- Cs2Ni2Si2O7 (P-31m): r²SCAN magnetization M 0.0 μ_B/atom